Simulation summary

At the RPBE//rev-vdW-DF2 level, the elementary step *SiOC(CF3)(CHC(CF3)(O)) → *hfac + *Si over Rh(211) (hfac: hexafluoroacetylacetonate) (remark: the barrier may be too low, as DFT didn't follow the whole path) shows an activation energy from the adsorbed reactant of 1.46 eV.